{"compound": "clean (111) surface of platinum", "system": "surface Pt atom (bonded to 8 Pt, and to Al of the adsorbate; level with the adsorbate-free surface's top heavy atom; one of 3 alike) beside the adsorbed product of the step AlMe2* → AlMe* + Me* (earlier: AlMe3 monomer dissociates at its bond to Me), adsorbed at a surface density of 0.94 × 10¹⁴ per cm²", "method": "PBEsol ΔSCF on r2SCAN+rVV10 geometries", "remark": "its lab check passed, but had no case like this; one Me had left the Al atom beforehand, which the equation doesn't show; the program warned about the relaxation's electronic state; the product may have lower forms", "core-level Pt 4f7/2 binding energy (from the Fermi level, calibrated to one measured line) [eV]": 70.74, "core-level Pt 4f7/2 binding-energy shift (relative to the substrate's own line) [eV]": -0.32}